Computed values

formula	symmetry	theory	net moment [μB per atom]
MnFeNi10	#12	HSE06	1.28